Calculated properties

orthorhombic BaSrZr₂O₆ (Imm2)
functional: DFT (PBEsol)
electron band mass: 0.67 m_e